band alignment (HSE06, as a correction to r2SCAN+rVV10) run on Bi(N3)3 (bismuth triazide) in No. 2, (010) face finished: min(CBO, VBO) vs. Si (HSE06) = -0.15 eV, HSE06 hole injection barrier from silicon at the most stable surface = 2.01 eV, CBO vs Si (HSE06, most stable facet) = -0.15 eV
band alignment (HSE06, as a correction to r2SCAN+rVV10) run on LaPrCr2O6(010) surface in No. 26 (remark: 4f levels left out) finished: min(CBO, VBO) vs. Si (HSE06) = 0.71 eV, HSE06 hole injection barrier from silicon at the most stable surface = 0.71 eV, CBO vs Si (HSE06, most stable facet) = 2.58 eV
band alignment (HSE06, as a correction to r2SCAN+rVV10) run on HoCrO3 in Pnma, (121) surface (remark: about 0.3 eV less on a face of like energy; 4f levels left out) finished: min(CBO, VBO) vs. Si (HSE06) = 1.30 eV, HSE06 hole injection barrier from silicon at the most stable surface = 1.30 eV
band alignment (HSE06, as a correction to r2SCAN+rVV10) run on wolframite-type scandium niobate(010) surface in No. 13 finished: min(CBO, VBO) vs. Si (HSE06) = 1.39 eV, HSE06 hole injection barrier from silicon at the most stable surface = 2.61 eV, CBO vs Si (HSE06, most stable facet) = 1.39 eV